First-principles data

Ba3NiO4 (space group R-3c), tin substituting for nickel, 1 in 4 by optB88-vdW (remark: doubtful: it includes the strain energy of another functional's geometry) → substitutional energy -0.43 eV
O4Sc2Sr (space group Cmcm), lanthanum substituting for strontium, 1 in 6 by vdW-DF-C09 (remark: doubtful: it includes the strain energy of another functional's geometry) → substitutional energy -0.12 eV
SnNb2O6 (space group C2/c), V substituting for Nb, 1 in 8 by r²SCAN+SOC (remark: doubtful: it includes the strain energy of another functional's geometry) → substitutional energy 1.74 eV
PdSiZr (space group Pnma), tin substituting for palladium, 1 in 8 by r²SCAN+rVV10 → substitutional energy 2.64 eV
As4Zr7 (space group P-1), bismuth substituting for arsenic (site 4 of 4), 1 in 16 by DFT-HSE06 → substitutional energy 2.27 eV
Al2InN2P (space group Cm), arsenic substituting for nitrogen (site 3 of 4), 1 in 12 by DFT (LDA) (remark: doubtful: it includes the strain energy of another functional's geometry) → substitutional energy 2.10 eV
KNa2BO3 (space group Pmmn), Ag substituting for Na, 1 in 8 by DFT-PBEsol → substitutional energy 2.90 eV
P2PdW (space group P63/mmc), arsenic substituting for phosphorus, 1 in 16 by DFT-r2SCAN → substitutional energy 0.58 eV
ordered Mg0.75Zn0.25Pt (space group C2/m), indium substituting for zinc, 1 in 4 by DFT-PBEsol → substitutional energy 0.12 eV
Sr2NbN3 (space group C2/c), Hf substituting for Nb, 1 in 4 by MACE-MPA-0 (machine-learned potential) → substitutional energy -0.10 eV
Al4As6BIn (space group P3m1), germanium substituting for arsenic (site 4 of 6), 1 in 24 by DFT-PBEsol → substitutional energy 1.25 eV
HgMgTe3Zn (space group Cm), copper substituting for mercury, 1 in 6 by WC (remark: doubtful: it includes the strain energy of another functional's geometry) → substitutional energy 1.13 eV